Simulation summary

r2SCAN run on trigonal TiTaAlC [P3̄m1] finished: magnetic moment per atom = 0.00 μ_B/atom
PBE run on orthorhombic LuNiSn [Pnma] finished: calculated density = 9.93 g/cm^3, energy above the convex hull of competing phases = -57 meV/atom, atomization energy per atom = 4.66 eV atom⁻¹, electronic density of states at the Fermi level N(EF) = 0.50 per eV per atom
r2SCAN+rVV10 run on monoclinic NaAlGeO₄ [P2/m] finished: calculated density = 4.42 g/cm^3, atomization energy per atom = 5.25 eV atom⁻¹
r2SCAN with spin-orbit coupling run on orthorhombic Cs₂AgCl₄ [Cmmm] finished: VB-edge spin splitting Δv from r2SCAN = 0.000 meV, valence-band-edge Rashba constant calculated with r²SCAN = 0.00 eV Å, r²SCAN spin-splitting energy ΔE at the CBM = 0.000 meV, Rashba parameter at the conduction band minimum (r2SCAN) = 0.00 eV Å, ΔE_valley (VBM, r2SCAN) = 0.000 meV
r2SCAN+rVV10 run on orthorhombic La₃BiS₆ [Pmn2₁] finished: calculated Eg = 1.35 eV
HSE06 run on tetragonal RbFe₂P₂ [I4/mmm] finished: calculated Eg = 0.00 eV
HSE06 run on Cs₂AgInCl₆ double perovskite finished: calculated Eg (direct) = 2.43 eV
HSE06 run on TlSe-type KInS₂ [I4/mcm] finished: calculated Eg (direct) = 3.26 eV